{"compound": "InAl2N3", "space_group": "P3m1", "system": "+1.5% uniaxial strain along [0001]", "method": "GGA-PBEsol", "average volume per atom [Å^3/atom]": 12.2}
{"compound": "Mo₂SSe₃", "space_group": "P1̄, triclinic", "method": "r²SCAN+rVV10", "average volume per atom [Å^3/atom]": 20.8}
{"compound": "Pb3Ga3Ge2SbO14", "space_group": "P321", "method": "GGA-PBEsol", "average volume per atom [Å^3/atom]": 13.8}
{"compound": "SbSeBr", "space_group": "R3m", "method": "rev-vdW-DF2", "average volume per atom [Å^3/atom]": 30.3}